Calculated properties

At the r2SCAN on HSE06 geometries level, substitutional fluorine on the oxygen site next to an oxygen monovacancy in C-type yttrium oxide (charge 0, spin 1/2, about C1 symmetry, nucleus: Y with 6 O at 2.24 to 2.36 Å, 3.76 Å from the atom with the most spin) (remark: hardly checked against measurements for such a metal; the orbital term is left out, and may be large; the isotropic part lacks core polarization) shows a ⁸⁹Y isotropic hyperfine coupling constant of -9.07 MHz and a ⁸⁹Y dipolar hyperfine coupling constant T (A∥ = A_iso + 2T) of -2.18 MHz.